First-principles data

| compound | symmetry | method | opposite-spin valence band edge below the VBM [eV] | E_CBM(opposite spin) − E_CBM [eV] |
|---|---|---|---|---|
| francium cobalt chloride (Fr2CoCl5) | I4mm, No. 107 | r²SCAN+U+rVV10 | 0.12 | 1.86 |
| In2CrSnBr6 | P-1 | r²SCAN+U+rVV10 | 0.32 | 1.00 |
| cubic Mo4GaSe8 | - | DFT-r2SCAN | 0.08 | 0.75 |
| manganese iron oxide (Mn2FeO4) | C2/c, No. 15 | r²SCAN+U | 0.97 | 1.74 |
| Sr3FeC3N3 | P-3, No. 147 | DFT-r2SCAN | 0.19 | 1.03 |
| NiCo3Cr8S16 | Pmm2 | DFT-r2SCAN | 0.05 | 0.67 |
| Ca3Pu2ZrN6 | C2/m | DFT-r2SCAN | 1.17 | 0.29 |